Simulation summary

* (331)-oriented Mg₂PtHg surface in Fm3̄m: r²SCAN surface energy 0.81 J/m2
* In2BrCl2 in P4/mmm, (201) surface: r2SCAN+rVV10 (remark: perhaps lowered by a distortion) surface energy 0.03 J/m2
* (011̄5)-oriented ScTi₂B₄C surface in R3̄m: r²SCAN surface energy 2.95 J/m2
* TaNb6Al in I4/mmm, (312) surface: r²SCAN surface energy 2.48 J/m2
* (202̄1)-oriented IrSn surface in P6̄2m: r²SCAN surface energy 1.44 J/m2
* (101̄1)-oriented NbN surface in P6̄2m: r²SCAN surface energy 2.42 J/m2
* (0001)-oriented PbHfO₃ surface in R3̄: r²SCAN surface energy 0.04 J/m2
* (0001)-oriented Sc₃Zr₂N₄ surface in R3̄m: r²SCAN surface energy 1.51 J/m2